First-principles data

At the DFT-PBEsol level, NaScBi2O6 [R3] shows an E$_f$ of -1.83 eV atom⁻¹.